{"formula": "clean GaN(000-1)-(2×2) surface with Ga adatoms", "case": "neutral Y atom on Ga's site, periodic surface cell, 1.05 nm²", "xc": "r2SCAN+rVV10", "remark": "this method missed its lab check", "E_seg (layer 6 → adatom site), negative if favorable [eV]": -2.75, "E_seg(6→2), negative = favourable [eV]": -2.31, "segregation energy from layer 6 to layer 4, negative if favorable [eV]": -0.10}